compound & symmetry & case & theory & remark & energy of substitution [eV] \\
\hline
Al2 Mg2 Se5 & No. 164 & tin-on-aluminum substitution (SnAl), site fraction 1/8 & MS1 & doubtful: it includes the strain energy of another functional's geometry & 2.3 \\
Al7 Ni1 Ru6 & No. 148 & germanium-on-aluminum substitution (GeAl) (next to 1 Ni and 7 Ru), site fraction 1/14 & PET-OMat-S (machine-learned potential) & - & 0.4 \\
Al5 In1 P4 Sb2 & No. 156 & selenium-on-antimony substitution (SeSb) (next to 1 Al and 3 In), site fraction 1/6 & PBEsol & - & -1.0 \\
Co6 Ir1 Ni5 & No. 65 & palladium-on-cobalt substitution (PdCo) (next to 4 Co, 2 Ir and 6 Ni), site fraction 1/18 & r2SCAN & - & 0.3 \\